{"formula": "Zr2WMoC4", "sg": "P2/m", "case": "neutral Zr on the W site (ZrW), 32-atom cell", "xc": "r2SCAN", "D(E) averaged from about 0.4 eV below to about 0.4 eV above EF [states/eV per atom]": 0.314}
{"formula": "Nb4ZnSi", "sg": "P4/mcc", "case": "Ge substituting for Si, 1 in 4", "xc": "r2SCAN", "D(E) averaged from about 0.4 eV below to about 0.4 eV above EF [states/eV per atom]": 0.663}
{"formula": "Ag3In5Sn", "sg": "Cm", "case": "neutral Ag on the In site (AgIn) (site 3 of 5), 27-atom cell", "xc": "HSE06", "D(E) averaged from about 0.4 eV below to about 0.4 eV above EF [states/eV per atom]": 0.349}
{"formula": "PdZrMoSe6", "sg": "Cm", "xc": "LDA", "D(E) averaged from about 0.4 eV below to about 0.4 eV above EF [states/eV per atom]": 0.310}